Simulation summary

Within PBEsol ΔSCF on HSE06 geometries, a Ge atom (bonded to 3 Ge at 2.47 to 2.49 Å; 0.0 Å from the defect's centre; 1.3 Å into the Ge from the interface) at a Ge dangling bond (backed by three Ge) (charge -1; 1.3 Å into the Ge from the interface) in a stack of GeO2 on Ge(001) (remark: atoms' shifts narrowly missed their lab check; one small model of the interface) is found to have a germanium 2p core-electron binding energy relative to its average inside the Ge with the defect absent of -0.90 eV, a Ge 2p initial-state shift with respect to the average binding energy in the interior of the germanium without the defect of -0.99 eV and a screening contribution to the Ge 2p binding-energy shift with respect to the average inside the germanium without the defect of 0.09 eV.